First-principles data

GW (G0W0@PBE) predicts that rutile GeO2 [P42/mnm] has a computed direct band gap of 2.741 eV. As measured, GeO2 (P42/mnm) has a band gap of 4.6 eV (rutile).
GGA-PBE predicts that Al1 Nb1 O6 Pb2 [P4/mmm] has a hole effective mass (harmonic mean over directions) of 0.433 m_e.